Simulation summary

cubic Ti6IrGa (No. 200) / DFT (LDA) / mean atomic volume 14.9 Å³ per atom
tetragonal MgCd4Se5 (No. 82), (121) slab / r²SCAN+rVV10 / E_surf 0.66 J m-2